Simulation summary

Task: estimate the DFT-r2SCAN result for K2Pb(SeO4)2 in R-3m.
Answer: ΔE$_{f}$ -1.34 eV per atom